PBEsol predicts that InAl2 (space group P-3m1) ((0001) in-plane biaxial strain of -2%) has a density of states N(E) averaged over approximately E_F ± 0.2 eV of 0.409 states/eV per atom, a mean Fermi velocity ⟨v_F⟩ of 12.94 10⁵ m/s and an average in-plane normal stress (+ tensile, − compressive) of -3.148 GPa.